Compound	Symmetry	System	Method	Result
Nb2S5	#139	at p = 7.5 GPa	PBEsol	theoretical density 3.528 g/cc; average nearest-neighbor distance ⟨dNN⟩ 2.252 Å; average distance from the S site to its 2 nearest neighbors 2.292 Å
Tl2InI3	#65	-	PBEsol	theoretical density 7.163 g/cc; average nearest-neighbor distance ⟨dNN⟩ 3.562 Å; cell length a 5.824 Å; b-axis lattice constant 17.48 Å; unit cell dimension c 4.118 Å; average distance from the I site to its 8 nearest neighbors 3.567 Å
InYO3	#156	-	PBEsol	theoretical density 6.540 g/cc; average nearest-neighbor distance ⟨dNN⟩ 2.207 Å; cell length a 3.549 Å; unit cell dimension c 5.858 Å; average distance from the In site to its 7 nearest neighbors 2.320 Å
Ba2HfZrO6	#123	-	PBE	theoretical density 7.091 g/cc; average nearest-neighbor distance ⟨dNN⟩ 2.280 Å; cell length a 4.216 Å; unit cell dimension c 8.434 Å; average distance from the Ba site to its 12 nearest neighbors 2.982 Å